Simulation summary

Q: What does r²SCAN+U give for Mg3(AsO4)2 (131) (Cmce)?
A: The surface formation energy is 1.0 J/m².

Q: What does r2SCAN give for Zr2HgIn3 (151) (Cmmm)?
A: The surface formation energy is 1.1 J/m².